According to r2SCAN+rVV10, the etch step (*O)2SiF2 + CF4(g) → (*O)SiF3 + *OCF3 (CF4 breaking the Si-O back bond) on amorphous SiO2 with 4.1 F per nm² (at the Si that starts bonded to F at 1.56, F at 1.58, O at 1.60 and O at 1.61 Å, whose 1.61 Å bond breaks, 1.45 nm² cell) (remark: one patch of a glass that a learned potential made; one site of one small amorphous model; the surface is metastable, as it has a lower form) has a length of the new Si-F bond in the product of 1.57 Å and a length of the new O-C bond in the product of 1.36 Å. According to r2SCAN+rVV10, the etch step (*Si)GeH2F → *SiF + GeH2(g) (GeH2 leaving) on Si(111), with one H on each top Si atom (1.15 nm² cell) has a length of the new Si-F bond in the product of 1.62 Å.